{"formula": "orthorhombic Ca3CuAu6Ge4", "sg": "Imm2, No. 44", "xc": "r²SCAN", "elastic stiffness C11 [GPa]": 147, "elastic stiffness C12 [GPa]": 62.3, "elastic stiffness C13 [GPa]": 83.3, "elastic stiffness C22 [GPa]": 108, "elastic stiffness C23 [GPa]": 69.1, "elastic stiffness C33 [GPa]": 105}
{"formula": "rhombohedral Sc4CoCu2Ga", "sg": "R-3m, No. 166", "xc": "r²SCAN", "total magnetic moment per atom [μB per atom]": 0.01}